DFT results

* TiBr<sub>4</sub>(ads) on bare cubic-phase TaN(100), distorted, molecularly adsorbed at 0.65 per nm²: r2SCAN+rVV10 (remark: the thin slab distorts; the surface is metastable, as it has a lower form) closest bonding distance of adsorbate Ti to surface Ta 2.80 Å, closest bonding distance of adsorbate Br to surface Ta 2.62 Å, closest bonding distance of adsorbate Ti to surface N 2.03 Å, largest Br-Ti bond length change upon adsorption 0.308 Å